* HF-mediated Ge–Si bond scission in the SiGe model cluster GeH2(SiH3)-SiH3 in water, no added explicit waters, c(etchant) = 1 mol dm⁻³, adduct-free direct pathway: r2SCAN-D4/SMD//B3LYP-D4 (remark: this method missed its lab check; the change with temperature is unreliable; ωB97M-V's barriers for Ge and SiGe are far above those from measured etch rates) log10 of the Eyring rate per bond in s⁻¹ (80 °C, 1 mol/L of etchant) -15.4
* the aqueous cleavage of the Si-Si bond of SiF3-SiH3 (a cluster model of silicon) by OH⁻ with N(CH3)4⁺, 3 further explicit waters, etchant at 1 mol/L, its parts already together, associative path: PBE0-D3(BJ)/SMD//B3LYP-D4 (remark: this method missed its lab check; the change with temperature is unreliable) log10 of the Eyring rate per bond in s⁻¹ (80 °C, 1 mol/L of preassociated etchant) 1.7
* aqueous-phase reaction of HF2⁻ with SiH(SiH3)2-SiH3 (Si cluster model) that breaks the Si-Si bond, extra explicit waters: 4, etchant: 1 M, mechanism: associative: r2SCAN-D4/SMD//B3LYP-D4 (remark: this method missed its lab check; the change with temperature is unreliable) log10 of the Eyring rate per bond in s⁻¹ (80 °C, 1 mol/L of etchant) -5.9
* aqueous cleavage of the Ge-H bond of GeH3-H by F⁻ with NH4⁺, 1 M pre-complexed etchant, +3 explicit H2O, direct reaction, no adduct formed: r2SCAN-D4/SMD//B3LYP-D4 (remark: this method missed its lab check; the change with temperature is unreliable; ωB97M-V's barriers for Ge and SiGe are far above those from measured etch rates) log10 of the Eyring rate per bond in s⁻¹ (80 °C, 1 mol/L of preassociated etchant) -8.2
* the aqueous cleavage of the Ge-O bond of Ge(OH)3-OSiH3 (a cluster model of SiGe's oxide) by OH⁻, 6 further explicit waters, etchant at 1 mol/L, associative path: PBE0-D3(BJ)/SMD//B3LYP-D4 (remark: this method missed its lab check; the change with temperature is unreliable) log10 of the Eyring rate per bond in s⁻¹ (80 °C, 1 mol/L of etchant) 7.9
* Ti-N bond rupture in aqueous solution for the cluster TiF3-NHTi(OH)3 (model of the oxidized Ti nitride surface) attacked by HO2⁻ with its O-O bond left intact, 3 additional explicit water molecules, 1 M etchant, pathway in which the metal first binds the incoming group: PBE0-D3(BJ)/SMD//B3LYP-D4 (remark: this method missed its lab check; the change with temperature is unreliable; the metal has fewer neighbors than in many solids, so may react far more easily than its film; the metal may hold too few waters; ωB97M-V's barriers on metals are below measured ones; forms with a further bridge, which can be much lower, were left out) log10 of the Eyring rate per bond in s⁻¹ (80 °C, 1 mol/L of etchant) 8.3
* HF2⁻-mediated In–N bond scission in the InN model cluster InCl2(H2O)-NHIn(OH)2(H2O) in water, 3 additional explicit water molecules, 1 M etchant, pathway in which the metal first binds the incoming group: r2SCAN-D4/SMD//B3LYP-D4 (remark: this method missed its lab check; the change with temperature is unreliable; the metal has fewer neighbors than in many solids, so may react far more easily than its film; the metal may hold too few waters; ωB97M-V's barriers on metals are below measured ones; forms with a further bridge, which can be much lower, were left out) log10 of the Eyring rate per bond in s⁻¹ (80 °C, 1 mol/L of etchant) 3.4
* the aqueous cleavage of the Si-Si bond of SiF-Si at a corner of a ten-atom cage cut from silicon and capped with H, as on a (111) face (a cluster model of silicon) by water (helped by H3PO4), 3 further explicit waters, etchant at 1 mol/L, associative path: LC-ωPBE-D3(BJ)/SMD//B3LYP-D4 (remark: this method missed its lab check; the change with temperature is unreliable) log10 of the Eyring rate per bond in s⁻¹ (80 °C, 1 mol/L of etchant) -6.5, log10 of the Eyring rate per bond in s⁻¹ (160 °C, 1 mol/L of etchant) -4.9